Formula  System  Functional  Remark  Share of the assigned vibration in the band [%]
pristine Mo(110)  band of the up-and-down vibration of H bonded to three Mo (mixed with the in-plane vibration of H bonded to three Mo; one mode per cell) at the reacting site after the step NH2* → NH* + H* (earlier: NH2 is adsorbed alone), supercell cross-section 1.1 nm²  r²SCAN+rVV10  the product may have lower forms  68
hydroxylated (-111) surface of monoclinic HfO<sub>2</sub> with 2.3 terminal OH/nm² and 2.3 bridging OH/nm²  band of the Ru-C stretch of CH bonded to two C and Ru (mixed with the antisymmetric Hf-O stretch of O bonded to three Hf and Ru; symmetric Hf-O stretch of O bonded to two Hf and Ru; one mode per cell) at the reacting site after the step O-H* + RuCp2 → O-Ru(C5H5)* + CpH, supercell cross-section 1.3 nm²  r²SCAN+rVV10  the product may have lower forms; less sure, as it couples to atoms that were held  29